crystal & symmetry & case & method & result \\
\hline
Bi$_4$Sr$_3$BaCs$_4$ & #121 & +1.6% equibiaxial strain in (001) & r2SCANh & calculated band gap 1.39 eV \\
GaCu$_2$Mg & #123 & - & r²SCAN & volume 14.0 A^3/atom \\